Task: estimate the harmonic transition-state theory on rev-vdW-DF2 result for the reaction Ir(hfac)* → Ir(CF3C(O)CC(CF3)O)* + H* on Ir(211) (hfac: hexafluoroacetylacetonate) (remark: this method missed its lab check on barriers).
Answer: log10 of the forward rate constant in s⁻¹ (200 °C) 7.9, log10 of the forward rate constant in s⁻¹ (300 °C) 8.9, log10 of the forward rate constant in s⁻¹ (400 °C) 9.6 and log10 of the backward rate constant in s⁻¹ (300 °C, per site at unit coverages) 5.5

Q: What does harmonic transition-state theory on optB88-vdW//rev-vdW-DF2 give for the decomposition of surface-bound Mo(CH₂CHCHCH₂) to surface-bound Mo(CH₂CHCCH₂) and hydrogen adatom on Mo(110) (remark: the same calculation in rev-vdW-DF2 missed its lab check on barriers)?
A: The log10 of the forward rate constant in s⁻¹ (200 °C) is 5.1, the log10 of the forward rate constant in s⁻¹ (300 °C) is 6.7 and the log10 of the forward rate constant in s⁻¹ (400 °C) is 7.7.

Task: estimate the harmonic transition-state theory on rev-vdW-DF2 result for the step in which adsorbed CoCl₂ and adsorbed Zn react to give adsorbed CoCl and adsorbed ZnCl on Co(0001) (remark: this method missed its lab check on barriers; the saddle is only one stage's, and another may be higher; DFT didn't follow the whole path; the saddle is mainly another motion than the bond's breaking).
Answer: log10 of the forward rate constant in s⁻¹ (200 °C, per site at unit coverages) 8.5, log10 of the forward rate constant in s⁻¹ (300 °C, per site at unit coverages) 9.2, log10 of the forward rate constant in s⁻¹ (400 °C, per site at unit coverages) 9.8 and log10 of the backward rate constant in s⁻¹ (300 °C, per site at unit coverages) 11.6

Q: What does harmonic transition-state theory on RPBE//rev-vdW-DF2 give for the reaction RuO3* → RuO2* + O* on Ru(10-15) (remark: the barrier may be too low, as DFT didn't follow the whole path)?
A: The log10 of the forward rate constant in s⁻¹ (200 °C) is 11.4, the log10 of the forward rate constant in s⁻¹ (300 °C) is 11.6, the log10 of the forward rate constant in s⁻¹ (400 °C) is 11.8, the log10 of the backward rate constant in s⁻¹ (300 °C, per site at unit coverages) is 2.3 and the log10 of the reaction probability per collision from the gas (300 °C) is 0.0.

Q: What does harmonic transition-state theory on rev-vdW-DF2 give for the reaction CH₂NC(CH₃)NC* → CH₃CNCH₂* + CN* on Ni-terminated δ-Ni₂Si(100) (axes b < a < c) (remark: this method missed its lab check on barriers)?
A: The log10 of the forward rate constant in s⁻¹ (200 °C) is 6.5, the log10 of the forward rate constant in s⁻¹ (300 °C) is 7.7, the log10 of the forward rate constant in s⁻¹ (400 °C) is 8.5 and the log10 of the backward rate constant in s⁻¹ (300 °C, per site at unit coverages) is 2.7.

Q: What does harmonic transition-state theory on r2SCAN+rVV10//rev-vdW-DF2 give for the reaction NH3* + I* → NH2* + HI* on Al/Co-terminated CoAl(110) (remark: the same calculation in rev-vdW-DF2 missed its lab check on barriers; the slab's lower magnetic state isn't used)?
A: The log10 of the forward rate constant in s⁻¹ (200 °C, per site at unit coverages) is -8.8, the log10 of the forward rate constant in s⁻¹ (300 °C, per site at unit coverages) is -5.1, the log10 of the forward rate constant in s⁻¹ (400 °C, per site at unit coverages) is -2.6 and the log10 of the backward rate constant in s⁻¹ (300 °C, per site at unit coverages) is 11.5.

Task: estimate the harmonic transition-state theory on rev-vdW-DF2 result for the reaction Co(EtCp)2* + H* → Co(EtCp)* + EtCpH* on Si-terminated CoSi2(111) (EtCpH: 1-ethylcyclopentadiene) (remark: this method missed its lab check on barriers; the path may rise further; only an estimate, as no saddle converged).
Answer: log10 of the forward rate constant in s⁻¹ (200 °C, per site at unit coverages) -9.0, log10 of the forward rate constant in s⁻¹ (300 °C, per site at unit coverages) -5.0, log10 of the forward rate constant in s⁻¹ (400 °C, per site at unit coverages) -2.3 and log10 of the backward rate constant in s⁻¹ (300 °C, per site at unit coverages) -15.4

Q: What does harmonic transition-state theory on r2SCAN+rVV10//rev-vdW-DF2 give for the reaction Rh(EtCp)(CO)* → Rh(EtCp)* + CO* on Rh(111) (remark: the same calculation in rev-vdW-DF2 missed its lab check on barriers; the slab's lower magnetic state isn't used)?
A: The log10 of the forward rate constant in s⁻¹ (200 °C) is 11.8, the log10 of the forward rate constant in s⁻¹ (300 °C) is 12.0, the log10 of the forward rate constant in s⁻¹ (400 °C) is 12.1 and the log10 of the backward rate constant in s⁻¹ (300 °C, per site at unit coverages) is 11.0.

Q: What does harmonic transition-state theory on r2SCAN+rVV10//rev-vdW-DF2 give for the AlH(CH₃)Cl* → Al(CH₃)Cl* + H* step on the Al-terminated γ-TiAl(110) slab (remark: the same calculation in rev-vdW-DF2 missed its lab check on barriers; the slab's lower magnetic state isn't used)?
A: The log10 of the forward rate constant in s⁻¹ (200 °C) is 13.0, the log10 of the forward rate constant in s⁻¹ (300 °C) is 13.1, the log10 of the forward rate constant in s⁻¹ (400 °C) is 13.1, the log10 of the backward rate constant in s⁻¹ (300 °C, per site at unit coverages) is 8.1 and the log10 of the reaction probability per collision from the gas (300 °C) is 0.0.

Q: What does harmonic transition-state theory on r2SCAN+rVV10//rev-vdW-DF2 give for MoN(CO)₃(ad) → Mo(CO)₃(ad) + N(ad) on β-Mo₂N(001) (Mo/N-terminated) (remark: the same calculation in rev-vdW-DF2 missed its lab check on barriers)?
A: The log10 of the forward rate constant in s⁻¹ (200 °C) is 8.6, the log10 of the forward rate constant in s⁻¹ (300 °C) is 9.4, the log10 of the forward rate constant in s⁻¹ (400 °C) is 10.0 and the log10 of the backward rate constant in s⁻¹ (300 °C, per site at unit coverages) is 7.8.

Task: estimate the harmonic transition-state theory on r2SCAN+rVV10//rev-vdW-DF2 result for the reaction Ni(tmeda)Cl2* → Ni(CH3N(CH2)CH2CH2N(CH3)CH3)Cl2* + H* on Al/Ni-terminated NiAl(110) precovered with 12.2 Al per nm² (1.64 nm² cell, tmeda: tetramethylethylenediamine) (remark: the same calculation in rev-vdW-DF2 missed its lab check on clean surfaces' barriers; an adsorbed state may be short-lived; it may split as it lands; only an estimate, as no saddle converged; may be too fast, as any rise to the separated fragments isn't counted; may be bound too weakly, as this method favours another spin).
Answer: log10 of the forward rate constant in s⁻¹ (200 °C) 4.2, log10 of the forward rate constant in s⁻¹ (300 °C) 5.5 and log10 of the forward rate constant in s⁻¹ (400 °C) 6.4

Task: estimate the harmonic transition-state theory on r2SCAN+rVV10//rev-vdW-DF2 result for the reaction CHCHCCHC* → CHCCCHC* + H* on Si-terminated C49-TiSi2(021) (axes a < c < b) (remark: the same calculation in rev-vdW-DF2 missed its lab check on barriers; the saddle has no imaginary mode on a rigid slab).
Answer: log10 of the forward rate constant in s⁻¹ (200 °C) -6.0, log10 of the forward rate constant in s⁻¹ (300 °C) -2.5 and log10 of the forward rate constant in s⁻¹ (400 °C) 0.0